First-principles data

Within DFT (LDA), a neutral Sn-on-Pb antisite in rhombohedral PbSnSSe in R3m, no. 160 (supercell size: 28 atoms, reference: pure elements) (remark: doubtful: it includes the strain energy of another functional's geometry) is found to have a formation energy E_f of 0.23 eV.